Calculated properties

* reaction Ru(C2H5)Cp(CO)2* → Ru(C2H4)Cp(CO)2* + H* on Ru(0001) precovered with 3.1 C2H5 per nm², 1.59 nm² cell: harmonic transition-state theory on r2SCAN+rVV10//rev-vdW-DF2 (remark: the same calculation in rev-vdW-DF2 missed its lab check on clean surfaces' barriers; the barrier may be too high, as the path starts above the reactants' lowest state; may be too fast, as any rise to the separated fragments isn't counted) log10 of the forward rate constant in s⁻¹ (200 °C) 2.2, log10 of the forward rate constant in s⁻¹ (300 °C) 4.1, log10 of the forward rate constant in s⁻¹ (400 °C) 5.4, log10 of the reaction probability per collision from the gas (300 °C, if the layer doesn't block it) 0.0
* MoCl2* + H* → MoCl* + HCl* on Mo(110): harmonic transition-state theory on RPBE//rev-vdW-DF2 (remark: probably too high; only an estimate, as no saddle converged) log10 of the forward rate constant in s⁻¹ (200 °C, per site at unit coverages) -10.7, log10 of the forward rate constant in s⁻¹ (300 °C, per site at unit coverages) -6.1, log10 of the forward rate constant in s⁻¹ (400 °C, per site at unit coverages) -2.8, log10 of the backward rate constant in s⁻¹ (300 °C, per site at unit coverages) 13.1